We ran optB88-vdW on a neutral Y-on-In antisite defect (site 3 of 3) in Y3Sc2In3N8 in Cm (32-atom supercell, elemental reference states) (remark: doubtful: it includes the strain energy of another functional's geometry) and found that its energy of formation is -4.27 eV.
When a neutral Ag vacancy (next to 12 Ag) in Ag7Al in C2/m (32-atom simulation cell, Ag-rich chemical potentials) is calculated with PET-MAD-S 1.6 (machine-learned potential), the energy of formation is 0.93 eV.
When a neutral Ga vacancy (next to 1 As and 3 Sb) in In5Ga2AsSb6 in Cm (42-atom supercell, elemental reference states) is calculated with r2SCAN+D3(BJ) (remark: doubtful), the energy of formation is 2.85 eV.
We ran DFT-r2SCAN on a neutral V-on-Ni antisite in Ni2VPO7 in Cm (33-atom cell, from the pure elements) and found that its energy of formation is -3.06 eV.
We ran MACE-MPA-0 (machine-learned potential) on a neutral Cr vacancy (next to 8 Cr) in V3Cr5 in Im-3m (32-atom simulation cell, Cr-rich chemical potentials) and found that its energy of formation is 3.53 eV.
When a neutral S self-interstitial in BeY3CrS7 in P63 (24-atom supercell, elemental reference states) is calculated with SevenNet-0 (machine-learned potential) (remark: not the ground state), the energy of formation is 1.31 eV.
When a neutral Mn vacancy in SrCuMnSe3 in Cmcm (36-atom supercell, elemental reference states) is calculated with PET-OMat-S (machine-learned potential), the energy of formation is 1.27 eV.
When a neutral Mo-on-Ag antisite defect in Mo7Ag in C2/m (32-atom simulation cell, Ag-rich chemical potentials) is calculated with BEEF-vdW (remark: doubtful: it includes the strain energy of another functional's geometry), the energy of formation is -2.57 eV.
We ran DFT-r2SCAN on a neutral N self-interstitial in ordered Ta0.5Nb0.5N in P-3m1 (36-atom supercell, elemental reference states) and found that its energy of formation is 2.80 eV.
When a neutral Pd vacancy (site 1 of 3) in Sr2Pd4AuGa3 in P-4m2 (30-atom supercell, elemental reference states) is calculated with DFT-HSE06 (remark: doubtful: it includes the strain energy of another functional's geometry), the energy of formation is 1.58 eV.
When neutral Cu at an interstitial site in ordered CdS0.4Se0.4Te0.2 in P1 (30-atom supercell, elemental reference states) is calculated with DFT-HSE06 (remark: doubtful: it includes the strain energy of another functional's geometry), the energy of formation is 1.81 eV.
When a neutral F interstitial in BaSrBiF2 in I4mm (25-atom cell, from the pure elements) is calculated with DFT-r2SCAN (remark: doubtful: it includes the strain energy of another functional's geometry), the energy of formation is -4.30 eV.
When a neutral Sb vacancy (site 1 of 5) in Ga6PSb5 in P3m1 (36-atom supercell, elemental reference states) is calculated with DFT (LDA) (remark: doubtful: it includes the strain energy of another functional's geometry), the energy of formation is 2.98 eV.
We ran r2SCAN+D3(BJ) on a neutral Se vacancy (site 3 of 3) in ordered Sn0.5Ge0.5S0.5Se1.5 in C2/m (24-atom supercell, elemental reference states) and found that its energy of formation is 0.86 eV.
We ran DFT-HSE06 on a neutral Ir vacancy in LaIrAl in Pnma (24-atom supercell, elemental reference states) (remark: doubtful: it includes the strain energy of another functional's geometry) and found that its energy of formation is 2.12 eV.
When a neutral Au vacancy in KTlAu2Te2 in P-3m1 (24-atom cell, from the pure elements) is calculated with DFT-r2SCAN, the energy of formation is 0.13 eV.